formula  symmetry  functional  bulk modulus [GPa]  experimental value
tetragonal Hf2MnIr2NiAl2  P-4m2  PBEsol  208  -
cubic NaBaSrO6At  F-43m  PET-MAD-S 1.6 (machine-learned potential)  85  -
hexagonal InAs  P6_3/mmc  PBEsol  70  InAs (phase not stated): bulk modulus = 57.9 GPa (293 K, from single-crystal elastic constants)
CsAgGeF6  P312  PBEsol  25  -